Simulation summary

* Zn4Cd6SeSTe8 (P1), -1% biaxial strain in the (001) plane: hybrid DFT (HSE06) calculated direct band gap 1.642 eV
* Mg4Zn4S7Se (P3m1), -1.5% biaxial strain in the (10-10) plane: DD-RSH-CAM calculated direct band gap 3.793 eV